Calculated properties

We ran PBE+D3 on a neutral vacancy on the Sb sublattice (V_Sb) in Zn2SrSb2 in P-3m1 (supercell of 30 atoms) and found that its mean density of states in a window of roughly ±0.4 eV centred on EF is 0.139 states/eV per atom.
We ran GGA-PBE on the (010) facet of InAl5P6 in Cm (d_slab = 17.6 Å) (remark: doubtful: it includes the strain energy of another functional's geometry) and found that its γ_surf is 0.89 J/m^2.
When a neutral Ge vacancy in a sheet of SnGeC2 (32-atom cell) is calculated with PBE+D3(BJ), the net magnetic moment of the simulation cell (spin only) is 4 μB and the largest on-site spin moment is 0.521 μB.
When the (111) surface of NaTl-type LiCd in Fd-3m (3.9 Å film) is calculated with GGA-PBE (remark: doubtful: the k-mesh, or the interpolation on it, may be too coarse), the work function is 3.05 eV.